DFT results

crystal; symmetry; functional; result
HfTa₅Mo₆; Immm, no. 71; DFT-r2SCAN; "Drude plasma frequency 6.93 eV; square root of the mean-square Fermi velocity 5.97 ×10⁵ m/s; λ × ρ0 6.96 ×10⁻¹⁶ Ω m²; plasma frequency along the direction where it is lowest 6.43 eV; maximum Drude plasma frequency 7.66 eV; ρ0λ along the best axis 5.91 ×10⁻¹⁶ Ω m²"
ZrCu₉In₂; R3̄m, no. 166; DFT-r2SCAN; "elastic constant C11 203 GPa; elastic constant C12 106 GPa; elastic constant C13 99.9 GPa; elastic constant C33 201 GPa; elastic constant C44 43.6 GPa; elastic constant C14 10.3 GPa"